First-principles data

| Formula | Space group | System | Functional | Remark | Result |
|---|---|---|---|---|---|
| Cu2O | Pn-3m | Be on Cu's site | r²SCAN | - | nearest-neighbour distance dNN of Be (neighbour: O), charge +1 1.51 Å; Be displacement from the ideal lattice site, charge state +1 0.45 Å; nearest-neighbour distance dNN of Be (neighbour: O), charge -1 1.56 Å; Be displacement from the ideal lattice site, charge state -1 0.32 Å |
| ZnInGaO4 | R3m | Be on In's site | r²SCAN | - | nearest-neighbour distance dNN of Be (neighbour: O), charge +3 1.61 Å; Be displacement from the ideal lattice site, charge state +3 0.80 Å; nearest-neighbour distance dNN of Be (neighbour: O), charge +2 1.63 Å; Be displacement from the ideal lattice site, charge state +2 0.71 Å; nearest-neighbour distance dNN of Be (neighbour: O), charge +1 1.66 Å; Be displacement from the ideal lattice site, charge state +1 0.63 Å |
| anatase TiO2 | I4_1/amd | Be_Ti defect | DD-RSH-CAM | this charge state isn't settled | nearest-neighbour distance dNN of Be (neighbour: O), charge +4 1.53 Å; Be displacement from the ideal lattice site, charge state +4 0.83 Å; nearest-neighbour distance dNN of Be (neighbour: O), charge +1 1.60 Å; Be displacement from the ideal lattice site, charge state +1 0.75 Å; nearest-neighbour distance dNN of Be (neighbour: O), charge -2 1.55 Å; Be displacement from the ideal lattice site, charge state -2 0.92 Å |